r²SCAN gives the point defect Sn_In (site 3 of 4) in In₄AlP₄As (Imm2) (1 out of 12) a substitutional energy of 1.58 eV.

PBEsol gives the point defect Zn_Pt in Fe₄Pt (I4/m) (1 out of 5) a substitutional energy of 0.34 eV.

MS1 gives Tl substituting for In in TaRu2In (P4/mmm) (1 in 8) (remark: doubtful: it includes the strain energy of another functional's geometry) a substitutional energy of 1.23 eV.

MS-B86bl predicts that the point defect Pt_Cu (site 3 of 3) in NiCu₂Zn₃ (P-3m1) (1 out of 12) (remark: doubtful: it includes the strain energy of another functional's geometry) has a substitutional energy of -0.84 eV.

HSE06 gives the point defect Zr_Y (next to 3 As, 2 Bi and 1 Se) in Y₄BiAs₂Se (P2/m) (1 out of 16) a substitutional energy of 1.51 eV.

MS-B86bl gives the point defect Ge_Cr in Tl₂Cr₂PbO₈ (R-3m) (1 out of 4) (remark: doubtful: it includes the strain energy of another functional's geometry) a substitutional energy of 3.91 eV.

MACE-MPA-0 (machine-learned potential) predicts that Pt substituting for Cu in AgCuAl6 (Fm-3m) (1 in 4) has a substitutional energy of -1.77 eV.

SevenNet-0+D3(BJ) (machine-learned potential) predicts that S substituting for F in Cs3TeO3F3 (R3) (1 in 9) has a substitutional energy of 4.31 eV.

r²SCAN predicts that P substituting for Te (site 7 of 8) in Hg10SSeTe8 (P1) (1 in 16) has a substitutional energy of 0.99 eV.

r2SCAN+D3(BJ) gives B substituting for Cu in CuSiO3 (Pmma) (1 in 8) (remark: not the ground state) a substitutional energy of 0.21 eV.

r2SCAN+SOC gives the point defect Mg_Bi in Bi₂Pd (Fm-3m) (1 out of 16) (remark: doubtful: it includes the strain energy of another functional's geometry) a substitutional energy of -0.59 eV.

MACE-MPA-0 (machine-learned potential) predicts that the point defect Ge_Sn (site 1 of 2) in Ni₈AgCu₄Sn₃ (Pmmm) (1 out of 6) has a substitutional energy of -0.31 eV.

MACE-MPA-0+D3(BJ) (machine-learned potential) predicts that the point defect Eu_La in La₂YLuO₆ (P2₁/c) (1 out of 8) has a substitutional energy of 1.55 eV.

HSE06 predicts that the point defect Ru_Pb in rock salt PbSe (1 out of 16) (remark: doubtful: it includes the strain energy of another functional's geometry) has a substitutional energy of 2.42 eV.

HSE06 predicts that the point defect Bi_As in ordered ScAs₀.₅Sb₀.₅ (P4/mmm) (1 out of 8) has a substitutional energy of 1.17 eV.

HSE06 predicts that the point defect Tl_Sn (next to 1 Ge and 3 Sn) in Sn₅Ge₄Si₃ (Cm) (1 out of 15) (remark: doubtful: it includes the strain energy of another functional's geometry) has a substitutional energy of 0.83 eV.